Calculated properties

Task: estimate the DFT-PBEsol result for Mn2Pt3Ni2 (space group R3m, no. 160).
Answer: near-Fermi-level density of states (DOS, window half-width ≈ 0.2 eV) 1.400 states/eV per atom, spin polarization near E_F -13.17 % and largest local magnetic moment (spin contribution) 3.370 μB

Task: estimate the WC result for Au7Co (space group Fm-3m, no. 225) (remark: not the ground state).
Answer: near-Fermi-level density of states (DOS, window half-width ≈ 0.2 eV) 0.858 states/eV per atom, spin polarization near E_F -60.98 % and largest local magnetic moment (spin contribution) 1.959 μB